With r2SCAN+rVV10//rev-vdW-DF2, we obtain for the dissociation of adsorbed SiHCl into adsorbed SiH and Cl on the Co/Si-terminated CoSi₂(110) surface (remark: the same calculation in rev-vdW-DF2 missed its lab check) an activation barrier from the adsorbed reactant of 0.28 eV. Calculations on the Hf_Ga-Va_Ga associate in β-Ga₂O₃ [C2/m] (most stable configuration of each charge state) with r2SCAN (remark: the supercell may bias an open shell's anisotropy; not checked against measurements) yield a slope of the formation energy with tensile biaxial strain in the (001) plane (charge 0) of -14 meV/% and a slope of the formation energy with tensile strain under uniaxial stress along [100] (charge 0) of -28 meV/%. Calculations on the aqueous cleavage of the Si-Si bond of SiH-Si at a corner of a ten-atom cage cut from silicon and capped with H, as on a (111) face (a cluster model of silicon) by water (helped by NH3) (3 further explicit waters, etchant at 1 mol/L, direct path with no adduct) with LC-ωPBE-D3(BJ)/SMD//B3LYP-D4 (remark: this method missed its lab check) yield a Gibbs energy of the reactant complex relative to the separated reactants (25 °C) of 23.0 kJ/mol, a Gibbs energy of the first transition state relative to the separated reactants (Si-O forms, Si-Si breaks and H transfer, 25 °C) of 83.8 kJ/mol, a Gibbs energy of the intermediate relative to the separated reactants (with the bond broken and a new group on the center, 25 °C) of 81.1 kJ/mol, a Gibbs energy of the second transition state relative to the separated reactants (H transfer, 25 °C) of 101.8 kJ/mol and a Gibbs energy of the product complex relative to the separated reactants (25 °C) of -3.5 kJ/mol. With RPBE on r2SCAN geometries, we obtain for Pdᵢ in HfN [Fm-3m] (remark: not checked against measurements; it pushes an atom of N off its site) a solution energy (against bulk Pd) of 8.17 eV.